DFT results

Task: estimate the DFT-r2SCAN result for O-vacancy defect in a-In-Ga-Zn-O of metal composition In:Ga:Zn = 5:1:3 (atomic) (N = 168 atoms, sample 1) (remark: a learned potential made the glass; not checked against measurements).
Answer: ⟨E⟩ over all locally relaxed O sites minus E of the most stable configuration found, charge state +2 1.46 eV and standard deviation of the energy over all O sites at charge +2, each only locally relaxed 0.72 eV

Q: What does DFT-r2SCAN give for O-vacancy defect in a-In-Ga-Zn-O of metal composition In:Ga:Zn = 3:1:2 (atomic) (N = 168 atoms, sample 7) (remark: a learned potential made the glass; not checked against measurements)?
A: The ⟨E⟩ over all locally relaxed O sites minus E of the most stable configuration found, charge state +2 is 1.62 eV and the standard deviation of the energy over all O sites at charge +2, each only locally relaxed is 0.60 eV.